Computed values

compound & case & method & remark & result \\
\hline
amorphous 10:1:1 indium-gallium-zinc oxide & O atom (neighbours In at 2.11 Å (which has 4 O), In at 2.16 Å (5 O), In at 2.30 Å (5 O), In at 2.42 Å (6 O)), undefected host, quenched structure no. 6, broadening width 1 eV, energies corrected to reproduce the experimental peak in ZnO & LAK with a full core hole on r2SCAN geometries & such values missed their lab check; a learned potential made the glass & rising-edge energy at 0.25 Mb in the O K-edge absorption spectrum 530.82 eV; O K-edge XAS centroid (528–548 eV) 537.99 eV; oxygen K-edge absorption peak energy (1st of 3 peaks) 532.8 eV; O K-edge NEXAFS peak energy (2nd peak out of 3) 535.3 eV; O K-edge absorption peak energy (3rd of 3 peaks) 538.1 eV \\
amorphous Ga-Zn oxide (Ga:Zn = 1:5) & mean spectrum of 8 random O atoms, defect-free, quenched sample 3, 1 eV broadening, energy scale calibrated to ZnO's measured peak & LAK with a full core hole on r2SCAN geometries & such values missed their lab check; a learned potential made the glass & rising-edge energy at 0.25 Mb in the O K-edge absorption spectrum 532.18 eV; O K-edge XAS centroid (528–548 eV) 538.60 eV; O K-edge absorption peak energy (single peak) 534.4 eV \\
amorphous In-Ga oxide (In:Ga = 1:1) & O atom (of a hydroxyl; neighbours In at 2.22 Å (which has 5 O), In at 2.23 Å (5 O), In at 2.23 Å (6 O); H at 1.019 Å; 1.02 Å from the defect) at interstitial H (charge +1; as a hydroxyl; nearest metals Ga at 2.4 Å, In at 2.6 Å, In at 2.6 Å, In at 2.7 Å and In at 2.9 Å), 1 eV broadening, energy scale calibrated to ZnO's measured peak & r2SCAN with half a core hole & such values missed their lab check; a learned potential made the glass & rising-edge energy at 0.25 Mb in the O K-edge absorption spectrum 532.84 eV; O K-edge XAS centroid (528–548 eV) 540.15 eV; oxygen K-edge absorption peak energy (1st of 3 peaks) 534.5 eV; O K-edge NEXAFS peak energy (2nd peak out of 3) 540.4 eV; O K-edge absorption peak energy (3rd of 3 peaks) 546.0 eV \\
amorphous Ga2O3 & random O atom, defect-free & LAK with a full core hole on r2SCAN geometries & such values missed their lab check; a learned potential made the glass & mean O K-edge NEXAFS onset of the 5 sites having 4 Ga as bonded neighbours (threshold of 0.25 Mb, spectra broadened by 1 eV and calibrated to the experimental peak of ZnO) 532.80 eV; E_centroid (O K-edge XAS, 528–548 eV, 1 eV broadening, calibrated to expt. ZnO peak, avg. of 64 sites) 538.91 eV; spectral centre of mass of the O K-edge absorption (528 to 548 eV, 1 eV smearing, calibrated using the measured peak of ZnO, minimum among 64 sites) 538.20 eV; O K-edge absorption centroid (528–548 eV, 1 eV broadening, calibrated to the measured ZnO peak, maximum over 64 sites) 539.35 eV; 1σ(E_centroid) for O K-edge XAS over 64 sites 0.24 eV; site-averaged O K-edge XANES centroid for O coordinated by 2 Ga (3 sites, range 528–548 eV, broadening 1 eV, aligned to the experimental ZnO peak) 538.34 eV \\